First-principles data

Task: estimate the r2SCAN result for tetragonal Ge3 Si1 [#115].
Answer: bulk modulus 78 GPa

Task: estimate the r²SCANh result for monoclinic Lu1 O6 Ta1 Ti1 [#14].
Answer: magnetic moment per atom 0.00 μB/atom